Simulation summary

formula; symmetry; system; method; result
GeScTe3; R-3, #148; -; r2SCAN+D4; volume 31.4 Å³/atom
LiLa2SbO6; P21/c; -; hybrid DFT (HSE06); calculated least direct gap 6.29 eV
F4MgSn; C2, #5; -; r2SCAN+rVV10; formation energy -3.13 eV/atom
Hf4N4Sn3Zr2; P-6m2, #187; -; DFT (r2SCAN); magnetic moment 0.00 μB/atom
As2FeNaO7; P21/c, #14; -; r2SCAN+U; "largest atomic moment 4.03 μB; magnetisation 0.00 T; lead of parallel spins over the best other order -17 meV per magnetic atom"
SnSb; Cmcm; -; r2SCAN+rVV10; magnetic moment 0.00 μB/atom
Hf3As2; Pnma; (001) surface; DFT (r2SCAN); surface energy 1.62 J/m2
FHO9Zn9(001) slab; C2, #5; -; r2SCAN+rVV10; "semilocal ionisation energy 5.67 eV; semilocal electron affinity 4.38 eV"
Fe2N3Ta; Cmc21, #36; -; DFT (r2SCAN); "density 7.81 g/cm³; energy above competing phases 154 meV/atom; cohesive energy 5.76 eV/atom"
Cs3I9Y2; P63/mmc, #194; -; DFT (r2SCAN); calculated band gap 3.06 eV
Si3As2H6; I213; neutral Si vacancy, Si-rich; DFT (r2SCAN); formation energy 0.57 eV
pyrite-type MgSe2; -; -; DFT (r2SCAN); "binding energy of a hydrogen-like donor 111.6 meV; orbital radius of a hydrogen-like donor 6.5 Å; static permittivity that screens a point charge 10.0"